crystal; symmetry; case; theory; density of states within about 0.4 eV of the Fermi level [states/eV per atom]; spin polarisation near the Fermi level [%]; net spin moment of the cell [μB]; largest spin moment on one atom [μB]
AgCoCu₅; I4mm; neutral V_{Cu} (site 1 of 5), cell size N_atoms = 35; PBEsol; 0.568; -49.10; 8.449; 1.688